Calculated properties

WC gives CuAg5As2S8 in C2 (remark: doubtful: it includes the strain energy of another functional's geometry) an enthalpy of mixing ΔH_mix from the I-42m end members Cu3AsS4 and Ag3AsS4 of -1.214 meV per atom.
PBEsol gives CuAg2AsS4 in C2 an enthalpy of mixing ΔH_mix from the I-42m end members Cu3AsS4 and Ag3AsS4 of -2.663 meV per atom.